MoC in P-6m2, neutral C vacancy, removed C referred to the pure element; PBEsol on rescaled r2SCAN geometries (remark: not checked against measurements); defect formation energy: 2.08 eV
pristine Co(0001), ordered monolayer of the thiol C11H24S (R-SH → RS* + ½ H2, R = undecyl), areal density 5.44 nm⁻², 2-molecule supercell; rev-vdW-DF2; number of tail bonds in the gauche conformation: 0 per cell; mean molecule–substrate bond count: 3 per molecule; average S–Co bond length (molecule–surface): 2.32 Å